RPBE//rev-vdW-DF2 gives the reaction MoH2Cp2* → MoHCp2* + H* on Mo(110) precovered with 10.3 CO per nm² (slab cell with a surface area of 1.75 nm²) (remark: an adsorbate's ring lies on the surface, and has nearly left its metal; an adsorbed state may be short-lived; the reactant is unbound in this method, so this means little) a forward activation barrier from the adsorbed reactant of 0.59 eV.

RPBE//rev-vdW-DF2 predicts that the reaction CH3CH2OH* → CH3CHOH* + H* on Ru(0001) precovered with 1.3 cod per nm² (1.59 nm² cell, cod: 1,5-cyclooctadiene) (remark: the reactant is unbound in this method, so this means little) has a forward activation barrier from the adsorbed reactant of 0.94 eV.

rev-vdW-DF2 predicts that CH$_3$CH$_2$I* → C$_2$H$_5$* + I* on acac-precovered Rh(111) (1.9 acac/nm²) (1.57 nm² cell, acac: acetylacetonate) (remark: this method missed its lab check on clean surfaces' barriers) has a forward activation barrier from the adsorbed reactant of 0.40 eV and a reverse activation energy relative to the separately adsorbed products of 1.84 eV.

rev-vdW-DF2 predicts that the reaction NH2N* → NHN* + H* on Ir(100) (remark: this method missed its lab check) has a forward activation barrier from the adsorbed reactant of 0.82 eV.

r2SCAN+rVV10//rev-vdW-DF2 predicts that the reaction COH* → OH* + C* on Al/Cu-terminated θ-CuAl2(101) (remark: the same calculation in rev-vdW-DF2 missed its lab check) has a forward activation barrier from the adsorbed reactant of 0.15 eV.

r2SCAN+rVV10//rev-vdW-DF2 gives the reaction Pt(Cp)* → Pt(cyclo[CCHCHCHCH])* + H* on Pt(111) (remark: the same calculation in rev-vdW-DF2 missed its lab check; the barrier may be too low, as DFT didn't follow the whole path) a forward activation barrier from the adsorbed reactant of 0.48 eV.

optB88-vdW//rev-vdW-DF2 gives the reaction Co(EtCp)2* → Co(cyclo[C(CHCH3)CHCHCHCH])(EtCp)* + H* on Si-terminated CoSi2(111) precovered with 2.7 N(CH3)2 per nm² (slab cell with a surface area of 1.49 nm²) (remark: the same calculation in rev-vdW-DF2 missed its lab check on clean surfaces' barriers) a forward activation barrier from the adsorbed reactant of 1.29 eV, a TS energy vs. gas-phase reactant of -0.36 eV and a transition-state destabilization relative to the clean surface, both energies referenced to the gas (positive = less stable) of 0.21 eV.

RPBE//rev-vdW-DF2 predicts that the reaction SiCl2N(CH3)2* → N(CH3)2* + SiCl2* on Mo/Si-terminated tetragonal MoSi2(110) has a forward activation barrier from the adsorbed reactant of 0.97 eV.